rVV10 run on HfTe (P4/nmm), isolated sheet, 3 layers finished: work function = 3.6 eV
HSE06 run on SnPd2 (P-62m) (remark: doubtful: it includes the strain energy of another functional's geometry) finished: energy of formation = -0.7 eV per atom
HSE06 run on IrYCa, film with its surfaces parallel to the (110) planes, about 7 Å thick (remark: doubtful: the gap is so narrow that the bands may be crossed or inverted) finished: calculated smallest direct gap = 0.102 eV
rVV10 run on Ag2TeI6 (P-31m), isolated sheet, 1 layer finished: cleavage energy = 0.3 J/m²